- InSb (F-43m) with Sn on 3.12% of the Sb sites (4.5×10²⁰ cm⁻³), periodic array of neutral dopants, at the undoped r2SCAN+rVV10 lattice: r2SCAN (remark: not checked against measurements) spin–orbit coupling (SOC) contribution to the depth of E_F below the valence band top for the pure host with rigid bands at the same hole density 0.161 eV